Q: What does PBEsol give for ordered Hg0.5Cd0.5S0.5Se0.5 (P63mc, No. 186) (remark: without LO-TO splitting)?
A: The highest optical phonon frequency at Γ is 273 cm^-1.

Q: What does PBEsol give for ordered Mg0.8Zn0.2S0.6Se0.4 (R3m, No. 160) ((0001) biaxial strain, ε = +1%) (remark: without LO-TO splitting)?
A: The highest optical phonon frequency at Γ is 387 cm^-1.